Calculated properties

According to BLYP, Co<sub>2</sub>ZnSn<sub>4</sub> intermetallic (space group R-3m, no. 166) has a D(E) averaged from about 0.2 eV below to about 0.2 eV above E<sub>F</sub> of 0.524 states/eV per atom.
At the LDA level, a (10-10)-oriented surface of hafnium zirconium carbide HfZr<sub>2</sub>C<sub>3</sub> (space group P-3m1, no. 164) (14.2 Å film) shows a D(E) averaged from about 0.2 eV below to about 0.2 eV above E<sub>F</sub> of 0.379 states/eV per atom.
According to PBEsol, a (10-10)-oriented surface of copper germanide CuGe (space group P6<sub>3</sub>/mmc, no. 194) (13.1 Å film) has a D(E) averaged from about 0.2 eV below to about 0.2 eV above E<sub>F</sub> of 0.435 states/eV per atom.
At the MS-B86bl level, an ultrathin sheet of hafnium tantalum selenide Hf<sub>3</sub>TaSe<sub>8</sub> (space group P2/m, no. 10) (1 layer) shows a D(E) averaged from about 0.2 eV below to about 0.2 eV above E<sub>F</sub> of 0.292 states/eV per atom.
At the r²SCAN level, a slab cut parallel to the (100) plane of Ir<sub>2</sub>CoNi intermetallic (about 7 Å thick) shows a D(E) averaged from about 0.2 eV below to about 0.2 eV above E<sub>F</sub> of 1.044 states/eV per atom, a spin polarisation in the vicinity of the Fermi level of -26.08 % and a largest local magnetic moment (spin contribution) of 2.121 μB.
According to HSE06, a slab cut parallel to the (110) plane of TiPt intermetallic (about 8 Å thick, with Au for the outermost Pt) has a D(E) averaged from about 0.2 eV below to about 0.2 eV above E<sub>F</sub> of 0.454 states/eV per atom.
At the PBEsol level, the (11-20) surface of Ru5Ni3 (space group P3m1) (6.6 Å film) shows a D(E) averaged from about 0.2 eV below to about 0.2 eV above E<sub>F</sub> of 1.578 states/eV per atom.
At the r²SCAN level, a (10-11)-oriented surface of zirconium carbide Zr<sub>5</sub>C<sub>4</sub> (space group R-3m, no. 166) (11.5 Å film) shows a D(E) averaged from about 0.2 eV below to about 0.2 eV above E<sub>F</sub> of 0.529 states/eV per atom.